Calculated properties

Formula & Case & Functional & Remark & Oxygen-17 quadrupolar coupling C_Q [MHz] \\
\hline
non-crystalline InGaZnO$_{4}$ formed by cooling at 270 kelvin per picosecond & O atom (bonded to 3 Ga; 2.90 Å from the defect) at an O vacancy (charge 0; the missing O was bonded to 1 Ga and 2 Zn; nearest metals Ga at 1.5 Å, Zn at 1.7 Å, Zn at 1.9 Å, Ga at 2.7 Å and Ga at 2.7 Å) & HSE06 on r2SCAN geometries & such values missed their lab check; a learned potential made the glass; includes a lasting rearrangement of the glass & 6.80 \\